First-principles data

r2SCAN+rVV10 predicts that hexagonal Zn₂CuRhBa₄ (space group P-6m2, no. 187) has a resistivity × MFP, worst axis of 40.4 ×10⁻¹⁶ Ω m². r2SCAN+rVV10 predicts that CeBiOS2 (space group P4/nmm) has a resistivity × MFP, worst axis of 935 ×10⁻¹⁶ Ω m² and a transport spin polarisation of -11 %.